First-principles data

Q: What does MS2 give for CuAlAsBr (I212121, #24) (+0.8% equibiaxial strain in (001))?
A: The calculated Eg is 1.34 eV.

Task: estimate the r2SCAN+rVV10 result for SnWSe4 (P2/m, #10).
Answer: calculated Eg 0.00 eV

Task: estimate the GFN1-xTB (tight binding) result for W2Se3S (Cm, #8) (+0.8% equibiaxial strain in (001)).
Answer: calculated Eg 1.42 eV

Q: What does PBEsol give for HfMoN2 (P-6m2) (at 5 GPa)?
A: The calculated Eg is 0.00 eV.